Calculations on LiPbAlP2 (Pmmm, #47) with DFT (LDA) yield an electronic DOS in a window of about ±0.2 eV centered on the Fermi energy of 0.390 states/eV per atom. With MACE-MPA-0 (machine-learned potential), we obtain for Cd2HgTe3 (P3m1, #156) ([1-100], [11-20] shear strain component = +1.5%) an E(ε) − E(0) of 0.386 meV atom⁻¹ and a shearing stress (τ) of 0.224 GPa. Calculations on Ni3Cu (Cmmm, #65) with DFT-PBE yield an enthalpy of formation of 0.08 eV/atom. With DFT-PBE, we obtain for CSi5 (P3m1, #156) a density of 2.485 g/cm^3, an average nearest-neighbor distance of 2.139 Å, a cell length a of 3.612 Å, a cell parameter along the c axis of 9.019 Å and an average distance from the C site to its 4 nearest neighbors of 2.099 Å. With PET-OMAD-S (machine-learned potential), we obtain for Ti2Nb3CN4 (Immm, #71) an enthalpy of formation of -1.36 eV/atom. With DFT (r2SCAN), we obtain for Ru2CuAl6 (C2/m, #12) a shortest bond length from Al to its first coordination sphere of 2.553 Å and a distance from Al to its farthest first-shell neighbor of 3.177 Å. Calculations on Na3P (Fm-3m, #225) with revPBE yield a calculated energy band gap of 0.80 eV. Calculations on Mg2CdSnO4 (Pm, #6) (at p = 2 GPa) with rev-vdW-DF2 yield a calculated energy band gap of 0.57 eV. Calculations on W2Ti2S3Se5 (P3m1, #156) with vdW-DF-cx yield an electronic DOS in a window of about ±0.4 eV centered on the Fermi energy of 0.245 states/eV per atom. With PET-OMat-S (machine-learned potential), we obtain for EuGeP2 (P3m1, #156) an enthalpy of formation of -0.27 eV/atom. With mBJ, we obtain for BiPb2TaO6 (Fm-3m, #225) a hole effective mass mh* harmonically averaged over directions of 0.376 mₑ. With DFT (r2SCAN), we obtain for InAl2PAs2 (I-4m2, #119) (at p = 2 GPa) a calculated energy band gap of 1.68 eV.